DFT results

Calculations on GeHf3O8 (No. 10) with r2SCAN yield a mean electron mass of 0.55 m_e.
With PBEsol, we obtain for NiMgKO6I (No. 149) (+1.2% equibiaxial strain in (0001)) a mean electron mass of 0.74 m_e.
Calculations on 3R-RhCuO2 (+2.25% shear deformation between [0001] and [1-100]) with r2SCAN (remark: doubtful) yield a mean electron mass of 0.56 m_e.
With PBE, we obtain for Co4Zr4Sb3As (No. 215) a mean electron mass of 1.87 m_e.
Calculations on GaIn4P5 (No. 44) (uniaxially strained by -3.6% along [001]) with r2SCAN yield a mean electron mass of 0.09 m_e.
With PBE, we obtain for Zn3Pb2S4Se (No. 160) a mean electron mass of 0.87 m_e.
With PBEsol, we obtain for TaSbO5 (I4mm) (at 4 GPa) (remark: doubtful) a mean electron mass of 1.19 m_e.
Calculations on HfGeO4 (No. 115) with PBE yield a mean electron mass of 0.23 m_e.
Calculations on TiZrO4 (No. 11) (pressurized to 3 GPa) with r2SCAN (remark: doubtful: the cell's symmetry or starting geometry may have kept it from a lower structure) yield a mean electron mass of 1.21 m_e.
With PBEsol, we obtain for ZrHf2O6 (No. 139) (pressurized to 12 GPa) a mean electron mass of 0.83 m_e.
With PBEsol, we obtain for Cs2BiSbTe4 (C2/m) a mean electron mass of 0.14 m_e.
Calculations on Zr2GeSiO8 (No. 44) with r2SCAN yield a mean electron mass of 0.55 m_e.
With SCAN, we obtain for HfSnS4 (Pc) a mean electron mass of 0.54 m_e.
With PBEsol, we obtain for GaSc3O6 (No. 146) a mean electron mass of 1.76 m_e.
With LDA, we obtain for ZnNa2Se2 (No. 72) (with the lattice vectors of Na2ZnS2) a mean electron mass of 0.17 m_e.
Calculations on m-HfO2 (+1.5% equibiaxial strain in (001)) with vdW-DF-cx yield a mean electron mass of 1.32 m_e.
With LDA, we obtain for Al3P2As (No. 156) (+1.12% shear deformation between [11-20] and [1-100]) (remark: doubtful) a mean electron mass of 0.32 m_e.
Calculations on HgCdCl2Br2 (No. 11) (uniaxially strained by +1.6% along [010]) with PBE+D3(BJ) yield a mean electron mass of 0.35 m_e.
With PBEsol, we obtain for Zn2MgO3 (No. 36) (-3% equibiaxial strain in (001)) (remark: doubtful: the differences between the cells may be largely numerical noise or rounding) a mean electron mass of 0.24 m_e.
Calculations on MoWSe2Te2 (No. 8) (uniaxially strained by +1.2% along [010]) with rev-vdW-DF2 yield a mean electron mass of 0.52 m_e.
Calculations on Sn3Si3N8 (No. 6) (-1.2% equibiaxial strain in (010)) with revTPSS yield a mean electron mass of 0.29 m_e.
With PBEsol, we obtain for InAl5Sb4As2 (No. 8) a mean electron mass of 0.12 m_e.
With PBEsol, we obtain for K3As5O9 (P31m) a mean electron mass of 0.66 m_e.
With PBE+U, we obtain for Ti2N2O (No. 139) (remark: doubtful) a mean electron mass of 0.34 m_e.
Calculations on Se (P3121) (+1% uniaxial strain along [11-20]) with r2SCAN+D3(BJ) (remark: doubtful: it relaxed to a cell whose proportions differ from the given one's by over 8%) yield a mean electron mass of 0.22 m_e.
Calculations on Ge2CdZnO4 (Cm) with r2SCAN yield a mean electron mass of 1.07 m_e.
With PBEsol, we obtain for TiWO5 (I4mm) (remark: doubtful) a mean electron mass of 0.37 m_e.
With PBEsol, we obtain for In2Ga2P3As (Pm) a mean electron mass of 0.06 m_e.
Calculations on AgScS2 (No. 160) with LDA yield a mean electron mass of 0.64 m_e.
Calculations on Y2ZnO4 (R3m) (-3% biaxial strain in the (11-20) plane) with PBE yield a mean electron mass of 0.40 m_e.
Calculations on MoWS4 (No. 160) with mBJ yield a mean electron mass of 0.75 m_e.
With PBEsol, we obtain for SnAl2CaO6 (No. 155) a mean electron mass of 0.29 m_e.